Computed values

formula, symmetry, theory, mean free path of electrons at 300 K in r2SCAN [nm]
SrLa2Ga6, #191, "phonons alone in r2SCAN, at 300 K", 3.7
ScIrGe, #62, "phonons alone in r2SCAN, at 300 K", 5.8
Nb4SiC3 MAX phase, -, "phonons alone in r2SCAN, at 300 K", 2.8
W5Mo7, #10, "phonons alone in r2SCAN, at 300 K", 14.5
ZrTa2C3, Immm, "phonons alone in r2SCAN, at 300 K", 5.0
CaTaN2, #166, "phonons alone in r2SCAN, at 300 K", 1.9
W2Si, #140, "phonons alone in r2SCAN, at 300 K", 4.5
HfNbC2, R-3m, "phonons alone in r2SCAN, at 300 K", 5.1
Th2CuC2, #139, "phonons alone in r2SCAN, at 300 K", 6.2
Zr3NiC, #63, "phonons alone in r2SCAN, at 300 K", 4.9
Pr2Ni3Si5, #72, "phonons alone in r2SCAN, at 300 K", 11.1
Ca2Ni3Si5, #72, "phonons alone in r2SCAN, at 300 K", 6.2
V8GaC4, C2/m, "phonons alone in r2SCAN, at 300 K", 2.1
Sr3Al2Si2, #71, "phonons alone in r2SCAN, at 300 K", 8.5
Tb2PtGa4Si2, #139, "phonons alone in r2SCAN, at 300 K", 5.1
Pt2RhGe, #69, "phonons alone in r2SCAN, at 300 K", 2.5